## Si(100)-(2×1), with one F on each dimer atom, etch step (*Si)SiF3 + HF(g) → *SiH + SiF4(g) (HF breaking the last Si-Si back bond; once the site has reacted with 2 F2; Ge in place of one of the site's Si neighbours), 1.18 nm² cell
ωB97M-V//r2SCAN+rVV10 with a CCSD(T) cluster correction results
remark: not checked against measurements
adsorption energy before reaction (negative if bound): -0.30 eV
net reaction energy including product desorption, relative to the separated reactants: -1.44 eV
reaction energy before product desorption, relative to the separated reactants: -1.83 eV
ΔE_des of the gaseous product: 0.39 eV

## amorphous SiO2 with a surface Si-CH3 density of 4.1 nm⁻², etch step (*O)3Si(CH3) + HCl(g) → (*O)2SiCl(CH3) + *OH (HCl breaking the Si-O back bond), at the Si atom initially coordinated to three O at 1.61, 1.64 and 1.66 Å and one C at 1.84 Å, breaking the 1.66 Å bond, 1.45 nm² supercell
r2SCAN+rVV10 results
remark: not checked against measurements; one patch of a glass that a learned potential made; one site of one small amorphous model
reactant adsorption energy (negative if bound): -0.37 eV
product energy relative to the separated reactants at the best site found: -1.16 eV